Calculated properties

compound, system, method, remark, activation barrier (from the adsorbed state) [eV], transition-state energy (relative to the separated reactants) [eV]
pristine Co(0001), "reaction Hacac → C5H7O2* + H* (by C-H scission; Hacac = acetylacetone (enol)), 0.84 nm² cell", rev-vdW-DF2//r2SCAN+rVV10, r2SCAN+rVV10 missed its lab check on barriers, 0.34, -0.67